Crystal & Symmetry & Method & Remark & Mixing enthalpy with respect to Pmmm Fe$_{5}$Pt$_{4}$Ni and Pmmm Fe$_{5}$Ag$_{4}$Ni [meV per atom] \\
\hline
Fe5AgPt3Ni & Pmm2 & r2SCAN meta-GGA & doubtful: it includes the strain energy of another functional's geometry & -13.02 \\